HSE06 hybrid DFT run on Cd₅S₂Se₃ in R3m, no. 160, ε_biax = -0.5% in the (0001) plane finished: lowest optical phonon at the zone centre (negative if imaginary) = 26.38 cm⁻¹
HSE06 hybrid DFT run on BaMgAu in P-6m2, no. 187 finished: lowest optical phonon at the zone centre (negative if imaginary) = 53.99 cm⁻¹
SevenNet-0 (machine-learned potential) run on AuCu₄In in F-43m, no. 216 finished: lowest optical phonon at the zone centre (negative if imaginary) = 46.75 cm⁻¹
DFT (PBEsol) run on YHfCu₄Al₂ in P-6m2, no. 187 finished: lowest optical phonon at the zone centre (negative if imaginary) = 100.3 cm⁻¹, resistivity from phonons at 300 K (in the basal plane) = 15.88 μΩ cm, resistivity from phonons at 300 K (along c) = 64.93 μΩ cm, electron-phonon coupling constant λ = 0.237, electrons' mean free path at 300 K = 9.779 nm
r2SCAN meta-GGA run on VMnAl₂ in F-43m, no. 216 finished: lowest optical phonon at the zone centre (negative if imaginary) = 214.9 cm⁻¹
HSE06 hybrid DFT run on Co₂NiAl in P4/mmm, no. 123, [110] axis strained uniaxially by -3% finished: lowest optical phonon at the zone centre (negative if imaginary) = 173.3 cm⁻¹
SevenNet-l3i5 (machine-learned potential) run on SrBi₂HfO₆ in R3, no. 146, 6 GPa finished: lowest optical phonon at the zone centre (negative if imaginary) = 92.35 cm⁻¹
SevenNet-l3i5 (machine-learned potential) run on IrN₂ in P2₁/c, no. 14, +2.4% [010] uniaxial strain, lateral dimensions fixed finished: lowest optical phonon at the zone centre (negative if imaginary) = 114.9 cm⁻¹
DFT (PBEsol) run on Sr₂Sc₂O₅ in C2/m, no. 12 finished: lowest optical phonon at the zone centre (negative if imaginary) = 112.8 cm⁻¹, mean electronic relative permittivity = 4.294, mean lattice thermal conductivity at 300 K = 5.129 W/(m K), mean lattice thermal conductivity at 300 K with a single isotope of each element = 5.134 W/(m K), long-wavelength refractive index (mean over directions) = 2.072
MACE-MPA-0 (machine-learned potential) run on AgIn₃As₂S₂ in P-4m2, no. 115, 1.5 GPa finished: lowest optical phonon at the zone centre (negative if imaginary) = 41.62 cm⁻¹
r2SCAN+D4 run on LiHS in Ama2, no. 40 finished: lowest optical phonon at the zone centre (negative if imaginary) = 134.2 cm⁻¹, mean electronic relative permittivity = 3.004, long-wavelength refractive index (mean over directions) = 1.733
r2SCAN meta-GGA run on CoCu₅ in P4/mmm, no. 123 finished: lowest optical phonon at the zone centre (negative if imaginary) = 90.38 cm⁻¹
rVV10 run on MgTe in R-3m, no. 166, [11-20] axis strained uniaxially by +1% finished: lowest optical phonon at the zone centre (negative if imaginary) = 58.18 cm⁻¹
SevenNet-l3i5 (machine-learned potential) run on WNi₃ in P6₃/mmc, no. 194 finished: lowest optical phonon at the zone centre (negative if imaginary) = 64.53 cm⁻¹
DFT (PBEsol) run on BaCaTe₂ in P4/mmm, no. 123 finished: lowest optical phonon at the zone centre (negative if imaginary) = 41.08 cm⁻¹
HISS+SOC run on Be₂PbZnTe₄ in P3m1, no. 156, keeping the Be₂HgZnTe₄ lattice finished: lowest optical phonon at the zone centre (negative if imaginary) = -30.22 cm⁻¹